DFT (PBEsol) gives the band of the scissor of NH2 bonded to Mo (one mode per cell) at the reacting site after the step O-MoOCl3* + NH3 → O-MoOCl2(NH2)* + HCl (earlier: MoOCl4 binds at O-H and loses Cl as HCl) on hydroxylated α-cristobalite SiO2(101) (single silanols, 4.9 OH/nm²) (A_cell = 1.6 nm²) (remark: such values missed their lab check in r2SCAN+rVV10; the product may have lower forms) a harmonic wavenumber of 1462 cm^-1.